Computed values

HSE06 hybrid DFT run on N_O substitutional defect near the amorphous SiO2–amorphous InGaZnO4 interface, model 2, 3.5 Å deep in a-InGaZnO4, measured from interface 2 (remark: one site in one model; a metastable level; includes a wider rearrangement of the stack; an unsure charge correction; its depth differs with its charge; this method missed its lab check) finished: trap energy ET − EV for the +5/+4 transition, with respect to the a-InGaZnO4 valence band = 1.29 eV